| crystal | case | functional | remark | O–S bond length [Å] | O(adsorbate)-Sn(surface) bond distance [Å] | vertical position with respect to the top non-H surface atom prior to adsorption [Å] |
|---|---|---|---|---|---|---|
| rutile SnO2(110) hydroxylated to 4.7 terminal OH and 4.7 bridging OH per nm² | O atom (in CH3O3S; bonded to S, and to Sn of the surface) of the adsorbed product of the step OH* + MeSO3H → O3SMe* + H2O, coverage 0.78 per nm² | r2SCAN+rVV10 | the product may have lower forms | 1.50 | 2.07 | 0.1 |